Computed values

TiMn$_{2}$Sn (#40), (100) surface plane, thickness t = 6.6 Å by PW91 (remark: doubtful: it includes the strain energy of another functional's geometry) → specific surface energy 1.33 J/m2
HfZr (#187), (11$\bar{2}$0) surface plane, thickness t = 4.8 Å by DFT-PBE → specific surface energy 1.72 J/m2